Computed values

Compound	Symmetry	Method	Density of states within about 0.2 eV of the Fermi level [states/eV per atom]
In4Bi	C2/m	GGA-PBEsol	0.482